DFT results

Compound; Space group; Functional; Volume [A^3/atom]
BaSn2Ge2; I4/mmm; PET-OMat-S (machine-learned potential); 29
tetragonal TaCo6Ga; P4/mmm; SevenNet-0 (machine-learned potential); 12